Simulation summary

Crystal  Space group  Case  Functional  Remark  WF [eV]
ZrPI  P3m1, no. 156  2D sheet, N = 3 layers  PBE+D3(BJ)  doubtful  6.4
MnP-type PdGe (001)  -  6.2-Å-thick slab  PBEsol  -  4.4
Ti3CN2 (001)  I4/mmm, no. 139  6.4-Å-thick slab  PBE  -  2.9
IrSn4 (110)  Ccce, no. 68  11.3-Å-thick slab  r²SCAN  -  4.2
KMnP (100)  P4/nmm, no. 129  5.7-Å-thick slab  PBE  not the ground state  2.8
Ti2CTe2  I4/mmm  sheet, 1 layer  LDA  -  4.8
HfPd2  -  (110) surface slab, thickness ~10 Å, Zn replacing the outermost Pd atoms  PBE  -  4.1
MoNi  -  (101) surface slab, thickness ≈ 11 Å, indexed as {111} in the underlying cubic cell  PBE  -  4.9
Zn2In2S5  P63mc, no. 186  2D sheet, 1 monolayer  PBE+D3(BJ)  doubtful  3.8
ordered PtGe0.5Si0.5 (100)  Pmma, no. 51  9.8-Å-thick slab  LDA  -  5.1
RhGe  -  (001) surface slab, ~10 Å thick  PBE  -  4.5
Ti2HfCN2 (10-10)  P-3m1, no. 164  10.6-Å-thick slab  LDA  -  4.2